1. TaWSe3Te [P-6m2], neutral Ta vacancy, 36-atom cell, from the pure elements: HSE06 (remark: doubtful: it includes the strain energy of another functional's geometry) formation energy 3.29 eV